Computed values

We ran DFT (r2SCAN) on C9H11AlO2Se (space group P-1) and found that its r2SCAN gap without the coupling is 3.87 eV.
We ran DFT (r2SCAN) on rhombohedral KRb4Cs3Cl8 (space group R-3m) and found that its r2SCAN gap without the coupling is 5.57 eV.
When triclinic C11H10N4 (space group P-1) is calculated with DFT (r2SCAN), the r2SCAN gap without the coupling is 3.02 eV.
When Cs2RbSr2Br7 (space group I4/mmm) is calculated with DFT (r2SCAN), the r2SCAN gap without the coupling is 4.82 eV.
When orthorhombic NaPF6·H2O (space group Pnna) is calculated with DFT (r2SCAN), the r2SCAN gap without the coupling is 7.37 eV.
When orthorhombic Sn2Ni2VSc (space group Pmn2_1) is calculated with DFT (r2SCAN), the r2SCAN gap without the coupling is 0.42 eV.
We ran DFT (r2SCAN) on tetragonal Ga3KRb (space group I4/mmm) and found that its r2SCAN gap without the coupling is 0.42 eV.
When monoclinic Na3AsBr6 (space group P2_1/c) is calculated with DFT (r2SCAN), the r2SCAN gap without the coupling is 3.19 eV.
We ran DFT (r2SCAN) on tetragonal CdAs2 (space group I4_122) and found that its r2SCAN gap without the coupling is 0.63 eV. Measurements on CdAs2 (I4122) find a band gap of 1.0 eV (approximate value, crystalline).
We ran DFT (r2SCAN) on monoclinic Y4N2Te3 (space group P2_1/c) and found that its r2SCAN gap without the coupling is 1.91 eV.
When orthorhombic FrPH4 (space group Cmcm) is calculated with DFT (r2SCAN), the r2SCAN gap without the coupling is 2.78 eV.
When triclinic C15H15NO2 (space group P-1) is calculated with DFT (r2SCAN), the r2SCAN gap without the coupling is 1.71 eV.
When C28H38Br2Cu2N2P2PtS2 (space group P-1) is calculated with DFT (r2SCAN), the r2SCAN gap without the coupling is 2.55 eV.
When SrCa(OH)2Cl2 (space group P3m1) is calculated with DFT (r2SCAN), the r2SCAN gap without the coupling is 5.88 eV.
When PbSn2GeBr8 (space group P2/m) is calculated with DFT (r2SCAN), the r2SCAN gap without the coupling is 1.76 eV.
When monoclinic C11H13N3O3 (space group P2_1) is calculated with DFT (r2SCAN), the r2SCAN gap without the coupling is 2.98 eV.